Ru$_{2}$Si$_{2}$Y (space group I4/mmm), lanthanum-for-yttrium substitution ($\mathrm{La_{Y}}$), 1 in every 5 substituted by PBEsol -> density of states within about 0.4 eV of the Fermi level 0.519 states/eV per atom
NiAs-type BiPt (space group P6$_{3}$/mmc) by PBEsol -> density of states within about 0.4 eV of the Fermi level 0.478 states/eV per atom